r2SCAN+rVV10 run on hydroxylated monoclinic ZrO2 (-111) facet with 4.5 μ-OH groups per nm², Ta atom (bonded to 5 Cl, and to O of the surface) of intact adsorbed TaCl5, coverage 0.75 per nm² (remark: a bond of the surface opens) finished: minimum Ta–Cl bond length = 2.34 Å, longest Ta-Cl bond distance = 2.53 Å, Ta–O bond length to the surface = 1.83 Å, vertical distance above the highest heavy atom of the adsorbate-free surface = 1.7 Å
r2SCAN+rVV10 run on bare Si0.5Ge0.5(100), with buckled dimers (p(2×2)), Ta atom (bonded to 5 Cl, and to Ge of the surface) of intact adsorbed TaCl5, coverage 0.82 per nm² (remark: one random arrangement of the alloy; partly dissociated, with a bond stretched by over 18%) finished: minimum Ta–Cl bond length = 2.25 Å, longest Ta-Cl bond distance = 2.84 Å, Ta–Ge bond length to the surface = 2.73 Å, vertical distance above the highest heavy atom of the adsorbate-free surface = 2.3 Å